Calculated properties

Calculations on CaHf6C5Bi2 in R-3m with r2SCAN (remark: the magnetic order is undecided) yield a maximum local moment m_max of 0.37 μ_B, a spontaneous magnetization of 0.05 T, an absolute value of the spin polarization at E_F of 6 % and a FM stabilisation energy against the most favourable competing order of -1 meV per magnetic atom.
Calculations on ThFeO3 in Pnma with r2SCAN+U yield a maximum local moment m_max of 3.40 μ_B, a spontaneous magnetization of 0.00 T and a FM stabilisation energy against the most favourable competing order of -48 meV per magnetic atom.
Calculations on Fe3RuPd12 in P4/mmm with r2SCAN yield a maximum local moment m_max of 3.59 μ_B, a spontaneous magnetization of 0.85 T, an absolute value of the spin polarization at E_F of 49 % and a FM stabilisation energy against the most favourable competing order of 47 meV per magnetic atom.
Calculations on InScB in P-3m1 with r2SCAN+rVV10 yield a maximum local moment m_max of 0.14 μ_B, a spontaneous magnetization of 0.09 T, an absolute value of the spin polarization at E_F of 5 % and a FM stabilisation energy against the most favourable competing order of 5 meV per magnetic atom.
Calculations on Li15CuNi4(PO4)8 in P1 with r2SCAN+U (remark: the magnetic order is undecided) yield a maximum local moment m_max of 1.69 μ_B, a spontaneous magnetization of 0.14 T and a FM stabilisation energy against the most favourable competing order of 0.0 meV per magnetic atom.
With r2SCAN+U, we obtain for Cu2Ce15O32 in I4/mmm (remark: the magnetic order is undecided) a maximum local moment m_max of 0.61 μ_B, a spontaneous magnetization of 0.00 T and a FM stabilisation energy against the most favourable competing order of 0.0 meV per magnetic atom.
Calculations on Mo7Ta16CuO48 in P1 with r2SCAN+U (remark: the magnetic order is undecided) yield a maximum local moment m_max of 2.40 μ_B, a spontaneous magnetization of 0.12 T and a FM stabilisation energy against the most favourable competing order of -3 meV per magnetic atom.
Calculations on CuV2O5 in P-1 with r2SCAN (remark: the magnetic order is undecided) yield a maximum local moment m_max of 0.57 μ_B and a spontaneous magnetization of 0.13 T.
Calculations on Ir2Sr3O9 in R-3 with r2SCAN yield a maximum local moment m_max of 0.94 μ_B, a spontaneous magnetization of 0.00 T and a FM stabilisation energy against the most favourable competing order of -82.7 meV per magnetic atom.
With r2SCAN, we obtain for RhRuLaH2 in C2/c (remark: the magnetic order is undecided) a maximum local moment m_max of 0.20 μ_B, a spontaneous magnetization of 0.05 T, an absolute value of the spin polarization at E_F of 9 % and a FM stabilisation energy against the most favourable competing order of 2 meV per magnetic atom.
Calculations on PdNi2Co in P4/mmm with r2SCAN yield a maximum local moment m_max of 2.16 μ_B, a spontaneous magnetization of 0.96 T, an absolute value of the spin polarization at E_F of 78 % and a FM stabilisation energy against the most favourable competing order of 73 meV per magnetic atom.
With HSE06, we obtain for Mn2Nd2Ca2O9 in P321 (remark: 4f moments left out; the magnetic order is undecided) a maximum local moment m_max of 2.51 μ_B, a spontaneous magnetization of 0.12 T and a FM stabilisation energy against the most favourable competing order of -2 meV per magnetic atom.
Calculations on NbSc2Ba5O9Br2 in P4mm with r2SCAN+rVV10 (remark: the magnetic order is undecided) yield a maximum local moment m_max of 0.31 μ_B, a spontaneous magnetization of 0.02 T, an absolute value of the spin polarization at E_F of 80 % and a FM stabilisation energy against the most favourable competing order of 0.0 meV per magnetic atom.
Calculations on VNi24Mg11O36 in Cmmm with r2SCANh (remark: the magnetic order is undecided) yield a maximum local moment m_max of 2.23 μ_B, a spontaneous magnetization of 0.05 T and a FM stabilisation energy against the most favourable competing order of -80 meV per magnetic atom.
Calculations on AlFeGe in I4mm with r2SCAN yield a maximum local moment m_max of 1.56 μ_B, a spontaneous magnetization of 0.00 T, an absolute value of the spin polarization at E_F of 0.00 % and a FM stabilisation energy against the most favourable competing order of -16 meV per magnetic atom.
Calculations on Co3NiSi4 in Pm with r2SCAN (remark: the magnetic order is undecided) yield a maximum local moment m_max of 0.71 μ_B, a spontaneous magnetization of 0.00 T and an absolute value of the spin polarization at E_F of 0.00 %.
Calculations on Ba3PdRu2O9 in P63/mmc with r2SCAN yield a maximum local moment m_max of 1.47 μ_B, a spontaneous magnetization of 0.00 T and a FM stabilisation energy against the most favourable competing order of -32 meV per magnetic atom.
With r2SCAN, we obtain for A15 PtV3 in Pm-3n a maximum local moment m_max of 0.71 μ_B, a spontaneous magnetization of 0.00 T, an absolute value of the spin polarization at E_F of 0.00 % and a FM stabilisation energy against the most favourable competing order of -19 meV per magnetic atom.
With r2SCAN, we obtain for MnLiN in P4/mmm a maximum local moment m_max of 2.89 μ_B, a spontaneous magnetization of 0.00 T, an absolute value of the spin polarization at E_F of 0.00 % and a FM stabilisation energy against the most favourable competing order of -239 meV per magnetic atom.
Calculations on Mo8GdCa7Sr8Ba8O47N in P1 with r2SCAN (remark: the magnetic order is undecided) yield a maximum local moment m_max of 6.83 μ_B, a spontaneous magnetization of 0.07 T and a FM stabilisation energy against the most favourable competing order of 0.0 meV per magnetic atom.
Calculations on NbCrO in P4/nmm with r2SCAN yield a maximum local moment m_max of 1.91 μ_B, a spontaneous magnetization of 0.00 T, an absolute value of the spin polarization at E_F of 0.00 % and a FM stabilisation energy against the most favourable competing order of -90 meV per magnetic atom.
With r2SCAN, we obtain for MnSiTe3 in P-31c a maximum local moment m_max of 4.31 μ_B, a spontaneous magnetization of 0.32 T, an absolute value of the spin polarization at E_F of 93 % and a FM stabilisation energy against the most favourable competing order of 74 meV per magnetic atom.
Calculations on InBe31Te32 in P-43m with r2SCAN yield a maximum local moment m_max of 0.19 μ_B and a spontaneous magnetization of 0.00 T.
With r2SCAN+rVV10, we obtain for ordered Na0.5Li0.5La2CoZnB in P4mm a maximum local moment m_max of 0.07 μ_B, a spontaneous magnetization of 0.01 T and an absolute value of the spin polarization at E_F of 1 %.